DFT results

Pnma CsPbBr3(010) on Pm-3m BaSnO3(100) by r2SCAN+rVV10 with HSE06 band edges -> valence offset (film less substrate) 2.68 eV, conduction offset (film less substrate) 1.77 eV
PbTi3O7(001) (P21/m)/GaP(111)A (F-43m) interface, coincidence cell 3 by r2SCAN+rVV10 with HSE06 band edges -> valence offset (film less substrate) -0.766 eV, conduction offset (film less substrate) 0.308 eV
MgO(100) (Fm-3m)/GaAs(110) (F-43m) interface by r2SCAN+rVV10 with HSE06 band edges -> valence offset (film less substrate) -1.17 eV, conduction offset (film less substrate) 4.22 eV; vs lab value: the interface of GaAs with MgO: valence band offset 4.2 eV (GaAs's edge is the higher, n-type GaAs); the interface of MgO with GaAs: conduction band offset 2.2 eV (in size, (001) face, MgO on GaAs(001), photoemission)
CaO(100) (Fm-3m)/BaSnO3(100) (Pm-3m) interface by r2SCAN+rVV10 with HSE06 band edges -> valence offset (film less substrate) 0.665 eV, conduction offset (film less substrate) 3.39 eV